Formula  Symmetry  System  Method  Result
PdGeS4  P2/m  at 8 GPa  r2SCAN+rVV10  maximum first-shell bond length around palladium 2.355 angstrom; ΔV/V -13.65 %
Sr3PdAs4  #71  +2.4% biaxial strain in the (001) plane  DFT (r2SCAN)  maximum first-shell bond length around palladium 2.520 angstrom; strain component in the direction normal to (001) -1.869 %